DFT results

## Ag2ZnSnS4 (I-42m), As substituting for Sn, 1 in 4
SG4 results
calculated energy of the lowest unoccupied state relative to the highest occupied state: 0.000 eV

## Nb8As3P5 (Amm2), neutral P vacancy (site 1 of 4), 32-atom cell
hybrid DFT (HSE06) results
calculated energy of the lowest unoccupied state relative to the highest occupied state: 0.000 eV

## Ba₃SiO₅ (I4/mcm), Rh replacing Si (Rh_Si), 1 in every 4 substituted
hybrid DFT (HSE06) results
calculated energy of the lowest unoccupied state relative to the highest occupied state: 2.017 eV
net spin magnetic moment per cell: 1 μB
largest atomic spin magnetic moment: 0.572 μB

## Hf₂TiS₄Se₂ (P3̄m1), Cl replacing S (Cl_S) (next to 3 Ti), 25% Cl-doped
PBE0 results
calculated energy of the lowest unoccupied state relative to the highest occupied state: 0.000 eV
net spin magnetic moment per cell: 1 μB
largest atomic spin magnetic moment: 0.878 μB

## α-Ge₃N₄, Mn replacing Ge (Mn_Ge) (site 2 of 2), 1 in every 12 substituted
hybrid DFT (HSE06) results
calculated energy of the lowest unoccupied state relative to the highest occupied state: 1.620 eV
net spin magnetic moment per cell: 3 μB
largest atomic spin magnetic moment: 2.611 μB

## CuHgF₅ (P1̄)
hybrid DFT (HSE06) results
calculated energy of the lowest unoccupied state relative to the highest occupied state: 2.305 eV
largest atomic spin magnetic moment: 1.275 μB

## O1-NiO₂, Cd replacing Ni (Cd_Ni), 11.1% Cd-doped
PBEsol+SOC results
remark: doubtful: the moment doesn't fit the electron count, so bands are partly filled on this k-mesh
calculated energy of the lowest unoccupied state relative to the highest occupied state: 0.000 eV

## Ba₃Mn₂WO₉ (P3̄m1), neutral interstitial Li (Liᵢ), 30-site supercell
DFT (PBEsol) results
remark: doubtful: the moment doesn't fit the electron count, so bands are partly filled on this k-mesh
calculated energy of the lowest unoccupied state relative to the highest occupied state: 0.000 eV

## BiTe₂Br₄ (P1̄), I replacing Te (I_Te) (site 2 of 2), 1 in every 8 substituted
MS-PBEl results
calculated energy of the lowest unoccupied state relative to the highest occupied state: 0.313 eV

## In₆Al₂As₇Sb (P3m1), Ge replacing As (Ge_As) (site 4 of 7), 14.3% Ge-doped
hybrid DFT (HSE06) results
calculated energy of the lowest unoccupied state relative to the highest occupied state: 0.000 eV

## ZrPdGe (Pnma), Ti substituting for Zr, 25% Ti
HSEsol results
calculated energy of the lowest unoccupied state relative to the highest occupied state: 0.000 eV

## HfH₂Se₂ (P1̄), neutral missing Se atom (v_Se), 35-site supercell
DFT-LDA results
calculated energy of the lowest unoccupied state relative to the highest occupied state: 0.000 eV

## stannite Cu₂ZnGeTe₄, Re replacing Zn (Re_Zn), 1 in every 4 substituted
DFT (r2SCAN) results
calculated energy of the lowest unoccupied state relative to the highest occupied state: 0.000 eV

## Ga₅AlAs₂Sb₄ (Pmm2), neutral antisite As on the Ga sublattice (As_Ga) (site 1 of 5), 24-site supercell
DFT (PBEsol) results
calculated energy of the lowest unoccupied state relative to the highest occupied state: 0.000 eV

## MgSeO₃ (Pnma), P replacing O (P_O) (site 2 of 2), 1 in every 24 substituted
GW (G0W0 from r2SCAN) results
calculated energy of the lowest unoccupied state relative to the highest occupied state: 2.372 eV

## In₂GaPAs₂ (Pm), Ge replacing As (Ge_As) (site 4 of 4), 1 in every 8 substituted
DFT (r2SCAN) results
calculated energy of the lowest unoccupied state relative to the highest occupied state: 0.000 eV